## BiScSe3 in Cm, monoclinic
r2SCAN+D3(BJ)-ATM results
volume: 26.5 Å3/atom